Calculated properties

With r²SCAN+D3, we obtain for NaCl-type YbSe an elastic constant C33 of 160 GPa, an elastic constant C44 of 33.0 GPa and an elastic constant C66 of 33.0 GPa.